Calculated properties

bimolecular gas-phase exchange Nb(CH3)3Cl2 + AlH3 → NbH(CH3)2Cl2 + AlH2(CH3)
functional: ωB97X-D3(BJ)
r_Nb–H (new bond in product 1): 1.72 angstrom
Mayer bond index for the Nb-H bond formed in the first product: 0.97
Hirshfeld partial charge on the Nb atom of the first product: 0.74 e
interatomic distance R(Al-C) of the newly created bond in the second product: 1.95 angstrom
Mayer's bond order for the new aluminum-carbon bond in the second-listed product: 1.07
Hirshfeld charge at the Al center of the second product: 0.52 e

bimolecular gas-phase exchange NbBr5 + AlH(CH3)2 → NbHBr4 + Al(CH3)2Br
functional: ωB97X-D3(BJ)
r_Nb–H (new bond in product 1): 1.69 angstrom
Mayer bond index for the Nb-H bond formed in the first product: 0.94
Hirshfeld partial charge on the Nb atom of the first product: 0.59 e
interatomic distance R(Al-Br) of the newly created bond in the second product: 2.27 angstrom
Mayer's bond order for the new aluminum-bromine bond in the second-listed product: 1.12
Hirshfeld charge at the Al center of the second product: 0.55 e

transition state of the gas-phase ligand exchange NbH3Cp2 + Al(CH3)3 → NbH2(CH3)Cp2 + AlH(CH3)2, reaction path with 2S+1 = 1
functional: ωB97X-D3(BJ)
r(Nb–H) for the bond being broken: 2.37 angstrom
Mayer bond order for the Nb-H bond being cleaved: 0.33
r(Al–C) for the bond being broken: 2.04 angstrom
Mayer bond order for the Al-C bond being cleaved: 0.83
d(Nb–C) of the forming bond: 3.03 angstrom
Mayer bond order of the incipient Nb···C bond: 0.27

bimolecular gas-phase exchange NbF5 + SiH2Cl2 → NbHF4 + SiHCl2F
functional: ωB97X-D3(BJ)
r_Nb–H (new bond in product 1): 1.73 angstrom
Mayer bond index for the Nb-H bond formed in the first product: 0.96
Hirshfeld partial charge on the Nb atom of the first product: 1.05 e
interatomic distance R(Si-F) of the newly created bond in the second product: 1.59 angstrom
Mayer's bond order for the new silicon-fluorine bond in the second-listed product: 1.15
Hirshfeld charge at the Si center of the second product: 0.43 e